[r²SCAN+rVV10] Sc3SiSe2 in C2/c: atomic volume = 20.3 Å3/atom
[HSE06+D3] Ag2GeTeSe2 in Cmc2_1: atomic volume = 26.4 Å3/atom
[DD-RSH-CAM with spin-orbit coupling] langasite-type Ba3Ga3TaSi2O14: calculated band gap = 7.53 eV
[DFT (r2SCAN)] YCo3Ni2 in P6/mmm, (11-20) surface: specific surface energy = 2.02 J m⁻²
[DFT (r2SCAN)] YCu4Si3 in P4/mmm: B_0 = 127 GPa
[hybrid DFT (HSE06)] alpha-Ag3VO4: calculated smallest valence-to-conduction band separation at the same k-point = 2.45 eV
[G0W0 from r²SCAN, with spin-orbit coupling where it matters, at 300 K] ordered CdTe0.25Se0.75 in Pmm2: conduction-band density of states mass from G₀W₀ = 0.11 m_0
[a model fitted to full electron-phonon transport (PBEsol, on bands fitted to HSE06's)] TlErS2 in R-3m: peak directionally averaged thermoelectric power factor for electrons, predicted by a model fit to full matrix elements = 5.5 μW/(cm K²)
[DFT (r2SCAN)] Y3AlO6 in Pnnm: B_0 = 185 GPa
[r²SCAN+rVV10] CuPN2 in I-42d: shear modulus μ = 108 GPa, modulus of elasticity = 280 GPa
[Boltzmann equation in the hybrid HSE06, with Lu's mass set to 90] epsilon-Lu2S3, temperature: 300, mass of: Lu, mass: 90.0: direction-averaged lattice thermal conductivity κ_lat at 300 K from the HSE06 phonon BTE with one element's atomic mass altered = 6.84 W m-1 K-1, lattice thermal conductivity along the most conductive direction at 300 K from the Boltzmann transport equation (HSE06, atomic mass of one element changed) = 7.85 W m-1 K-1, phonon thermal conductivity κ_ph in the lowest-κ direction at 300 K, from the Boltzmann equation with the HSE06 hybrid functional and a modified mass for one element = 6.33 W m-1 K-1, lattice thermal conductivity anisotropy ratio κ_max/κ_min at 300 K (BTE, HSE06, one element's mass changed) = 1.24, average isotopically pure lattice thermal conductivity at 300 K (BTE, HSE06, atomic mass of one element changed) = 6.85 W m-1 K-1, mean relative phonon linewidth at 300 K (BTE, HSE06, one element's mass changed) = 1.53 %
[r²SCAN+U] K2CoV2O7 in P-42_1m (remark: the magnetic order is undecided): maximum on-site magnetic moment = 2.50 μB, saturation magnetisation μ_0M_s = 0.18 T, energy by which FM order is favored over the best competing order = 0.0 meV per magnetic atom
[DFT (r2SCAN)] Ca3Hf2O7 in Cmc2_1: aa component of the lattice thermal conductivity tensor at 300 K (BTE with r2SCAN force constants) = 3.33 W m-1 K-1, phonon thermal conductivity along b at 300 K from r²SCAN Boltzmann transport calculations = 4.20 W m-1 K-1, κ_L,c(300 K) from DFT (r2SCAN) + phonon BTE = 4.09 W m-1 K-1, phonon mean free path at 50% cumulative lattice thermal conductivity at 300 K (BTE, r2SCAN) = 42.9 nm, direction-averaged phonon thermal conductivity of the isotopically pure crystal at 300 K from the Boltzmann transport equation with r2SCAN = 3.88 W m-1 K-1, four-phonon contribution to the total scattering rate of heat-carrying phonons at 300 K (BTE, r2SCAN) = 7.8 %
[DFT (r2SCAN)] Y4Zn3Ga in Pmm2 (remark: the magnetic order is undecided): maximum on-site magnetic moment = 0.17 μB, saturation magnetisation μ_0M_s = 0.11 T, absolute spin polarisation at the Fermi level = 25 %, energy by which FM order is favored over the best competing order = 4 meV per magnetic atom
[r²SCAN+U] Ca2Cu(AsO4)2 in C2/m: magnetic moment = 0.00 μB per atom
[DFT (PBEsol)] LuPdSn in P-62m: density ρ = 10.91 g/cc, ΔE vs. competing phases = -106 meV per atom, D(E_F) = 0.36 per eV per atom